When the (0 1 0) surface plane of MgCdS2 in Pmmn, orthorhombic (7.9 Å film) is calculated with r²SCAN, the VBM depth below vacuum is 5.53 eV.
When the (11-20) surface plane of GaAl2B2As5 in R3m, rhombohedral (7.5 Å film) is calculated with r2SCAN+D4, the VBM depth below vacuum is 5.36 eV.
When an ultrathin sheet of Bi2Sb4SeTe8 in Cm, monoclinic (2 layers) is calculated with PBEsol+D3 (remark: doubtful), the VBM depth below vacuum is 4.82 eV.
We ran r2SCAN+D3(BJ)-ATM on a sheet of Li2HfCl6 in R-3 (1 layer) and found that its VBM depth below vacuum is 8.52 eV.
When the (11-20) surface plane of LiBa2CuP2 in P-6m2, hexagonal (8.6 Å film) is calculated with r2SCAN+D3(BJ), the VBM depth below vacuum is 2.89 eV.
When the (110) surface of HgZnTe2 in I-42d (13.4 Å film) is calculated with r²SCAN, the VBM depth below vacuum is 5.25 eV.
We ran r²SCAN on the (010) surface of Pb3SnS4 in C2/m (8.3 Å film) and found that its VBM depth below vacuum is 4.64 eV.
We ran r²SCAN on the (0 1 0) surface plane of Tl2HgSe2 in Pbam, orthorhombic (17.1 Å film) and found that its VBM depth below vacuum is 5.28 eV.
We ran revTPSS on the (100) surface of YBO2Se in Cmc21 (11.2 Å film) and found that its VBM depth below vacuum is 5.16 eV.
When the (0 1 0) surface plane of ZnGePAs in Cc, monoclinic (7.8 Å film) is calculated with HSE, the VBM depth below vacuum is 5.63 eV.
We ran HLE16 on the (1 1 0) surface plane of RbSnCl2I in P-1, triclinic (13.8 Å film) and found that its VBM depth below vacuum is 7.51 eV.
We ran HSEsol on the (0 0 1) surface plane of Y2NiF8 in C2/m, monoclinic (8.6 Å film) and found that its VBM depth below vacuum is 7.83 eV.
We ran r²SCAN on the (0 1 0) surface plane of α-RuP4 in P2_1/c, monoclinic (9.3 Å film) and found that its VBM depth below vacuum is 5.35 eV.
When the (010) surface of Ta2VO6 in C2/m (7.4 Å film) is calculated with HSE, the VBM depth below vacuum is 4.18 eV.
When the (11-20) surface plane of Na2LiCoH6 in P-3m1, trigonal (5.0 Å film) is calculated with r2SCAN+rVV10, the VBM depth below vacuum is 4.43 eV.
We ran HSE on an ultrathin sheet of 2H-WTe2 in P6_3/mmc, hexagonal (2 layers) and found that its VBM depth below vacuum is 4.97 eV.